Compound, Symmetry, Theory, Mixing enthalpy with respect to I-42m Ag2ZnGeSe4 and I-42m Cu2ZnGeSe4 [meV/atom]
CuAgZnGeSe4, C2, DFT-PBEsol, 4.149
CuAg3Zn2Ge2Se8, C2, DFT (r2SCAN), 9.118